First-principles data

Ba4Ir3C5 (C2/m)
functional: DFT-r2SCAN
net magnetic moment: 0.00 μB/atom

monoclinic TiHf2O6 (P21/c)
functional: r2SCAN0
net magnetic moment: 0.00 μB/atom